Calculated properties

Crystal; System; Functional; Remark; Result
aqueous oxidation of the Si-H bond of SiH(CH3)2-H (a cluster model of hydrogen-rich SiC or SiCO) by H2O2; extra explicit H2O: 3, etchant: 1 mol/L, mechanism: one-step oxidation; ωB97M-V/C-PCM//B3LYP-D4; "this method missed its lab check; the change with temperature is unreliable"; log10 of the Eyring rate per bond in s⁻¹ (80 °C, 1 mol/L of etchant) -10.9
HF2⁻ attack on a Ge(OH)-OGeOH cluster representing GeO with Ge–O bond rupture in aqueous medium; microsolvated by 3 extra waters, 1 mol/L etchant, associative route; ωB97M-V/C-PCM//B3LYP-D4; "this method missed its lab check; the change with temperature is unreliable"; log10 of the Eyring rate per bond in s⁻¹ (80 °C, 1 mol/L of etchant) 3.9
the aqueous cleavage of the Si-As bond of SiH2(OH)-AsH2 (a cluster model of arsenic-doped silicon) by acid hydrolysis with H3O⁺; 3 further explicit waters, etchant at 1 mol/L, associative path; r2SCAN-D4/SMD//B3LYP-D4; "this method missed its lab check; the change with temperature is unreliable; probably too high, as the hydronium must stay beside the bond"; "log10 of the Eyring rate per bond in s⁻¹ (80 °C, 1 mol/L of etchant) 0.5; log10 of the Eyring rate per bond in s⁻¹ (160 °C, 1 mol/L of etchant) 1.0"
the aqueous cleavage of the Si-Br bond of Si(SiH3)3-Br (a cluster model of silicon after a halogen's etch) by F⁻; 3 further explicit waters, etchant at 1 mol/L, associative path; PBE0-D3(BJ)/SMD//B3LYP-D4; "this method missed its lab check; the change with temperature is unreliable; rough, as its top isn't a saddle"; log10 of the Eyring rate per bond in s⁻¹ (80 °C, 1 mol/L of etchant) 5.5